rhombohedral Ta3TiVC5 [R3m], point defect Hf_{Ta} (site 3 of 3), 1 of 12 replaced / DFT (r2SCAN) (remark: doubtful: the cells may differ in a second way, such as a distortion that only some of them made, so their differences needn't come from the stated change) / substitution energy -0.77 eV
tetragonal Ca2Au3InAl4 [P-4m2], point defect Cd_{In}, 1 of 4 replaced / r2SCAN+SOC / substitution energy 0.22 eV
tetragonal Ir3RhAl4 [I4/mmm], point defect Zn_{Al}, 1 of 16 replaced / MACE-MPA-0 (machine-learned potential) / substitution energy 1.18 eV
monoclinic Ti3TaC [C2/m], point defect O_{C}, 1 of 6 replaced / hybrid DFT (HSE06) / substitution energy -3.56 eV
triclinic HfSnS3Se [P-1], point defect Cl_{Se}, 1 of 4 replaced / r2SCAN+D3(BJ)-ATM / substitution energy -0.44 eV
orthorhombic GeSi5 [Amm2], point defect Sn_{Ge}, 1 of 12 replaced / WC (remark: doubtful: it includes the strain energy of another functional's geometry) / substitution energy 0.45 eV
orthorhombic TiNb3B4 [Pmm2], point defect C_{B} (site 4 of 4), 1 of 16 replaced / DFT-PBEsol / substitution energy 0.81 eV
monoclinic CrHfCN [Cm], point defect Fe_{Cr}, 1 of 8 replaced / hybrid DFT (HSE06) (remark: doubtful: it includes the strain energy of another functional's geometry) / substitution energy 2.19 eV
Cs2OsCl5Br [I4mm], I substituting for Br, 1 in 4 / DFT-PBEsol / substitution energy 0.48 eV
monteponite (CdO), point defect As_{O}, 1 of 16 replaced / SevenNet-0 (machine-learned potential) / substitution energy 3.36 eV
cubic Ag [Fm-3m], point defect Ge_{Ag}, 1 of 27 replaced / hybrid DFT (HSE06) (remark: doubtful) / substitution energy 0.23 eV
tetragonal HfTiTa2Ge2 [I4mm], point defect Pb_{Ta}, 1 of 10 replaced / r2SCAN+SOC (remark: doubtful: it includes the strain energy of another functional's geometry) / substitution energy 2.92 eV
InAl3B2As6 [P1], Pb substituting for Al (site 2 of 3), 1 in 6 / MACE-MPA-0 (machine-learned potential) / substitution energy 1.68 eV
tetragonal AgInTe2 [I-42d], point defect Pt_{Ag}, 1 of 8 replaced / hybrid DFT (HSE06) / substitution energy 1.14 eV
monoclinic Be2Ge2PAs3 [C2], point defect Pb_{Ge}, 1 of 8 replaced / DFT-PBEsol / substitution energy 1.05 eV
Ti4SnTe8 [R-3m], Sb substituting for Te (4-fold site), 1 in 16 / hybrid DFT (HSE06) (remark: doubtful: it includes the strain energy of another functional's geometry) / substitution energy 0.63 eV
CdSiN2 [I-42d], B substituting for Si, 1 in 8 / mBEEF (remark: doubtful: it includes the strain energy of another functional's geometry) / substitution energy 3.72 eV
tetragonal ordered Zr0.5Ti0.5Fe [P4/mmm], substitutional vanadium impurity at the Ti site, 1 of 8 replaced / DFT-PBEsol / substitution energy 0.78 eV
tetragonal VGa3 [I4/mmm], point defect Hg_{Ga} (site 2 of 2), 1 of 27 replaced / DFT-PBEsol / substitution energy 0.95 eV
Sn2Ge3S2Se3 [Cm], Ga substituting for Ge (site 1 of 3), 1 in 9 / vdW-DF-C09 (remark: doubtful: it includes the strain energy of another functional's geometry) / substitution energy -0.05 eV
2H-WS2 [P6_3/mmc], point defect Sn_{W}, 1 of 8 replaced / HSE06+D3(BJ) (remark: doubtful: it includes the strain energy of another functional's geometry) / substitution energy 5.75 eV
Ti2In3 [P4/m], V substituting for Ti, 1 in 12 / MACE-MPA-0 (machine-learned potential) / substitution energy 0.95 eV
Ti10Sn7 [P-31m], Mo substituting for Ti (14-fold site), 1 in 20 / r2SCAN+SOC / substitution energy 0.75 eV
tetragonal AgAuGa2Se4 [I-4], point defect Si_{Ga} (site 1 of 2), 1 of 10 replaced / hybrid DFT (HSE06) / substitution energy 2.02 eV
monoclinic GaAl7P7As [Cm], point defect Sn_{Al} (site 1 of 7), 1 of 14 replaced / DFT (r2SCAN) / substitution energy 2.38 eV
monoclinic MgCd2ZnTe4 [C2], point defect I_{Te} (site 1 of 5), 1 of 16 replaced / SevenNet-0+D3(BJ) (machine-learned potential) / substitution energy -0.50 eV
L12 TiPt3 [Pm-3m], In substituting for Ti, 1 in 8 / DFT-PBEsol (remark: doubtful) / substitution energy 1.36 eV
hexagonal Ti3Sn, point defect Al_{Sn}, 1 of 6 replaced / r2SCAN+SOC / substitution energy 0.09 eV
Cu3BiSe4 [Pmn21], Cd substituting for Cu (site 1 of 2), 1 in 12 / SOGGA (remark: doubtful: it includes the strain energy of another functional's geometry) / substitution energy -0.51 eV
trigonal Ta2N [P-31m], point defect Sr_{Ta}, 1 of 18 replaced / r2SCAN+rVV10 (remark: doubtful: it includes the strain energy of another functional's geometry) / substitution energy 3.58 eV
Sr2CaInN [P4/mmm], Pb substituting for Sr, 1 in 16 / DFT-PBEsol / substitution energy 0.87 eV
tetragonal ScZrRh2 [P4/mmm], point defect Ti_{Sc}, 1 of 8 replaced / vdW-DF2 / substitution energy 0.89 eV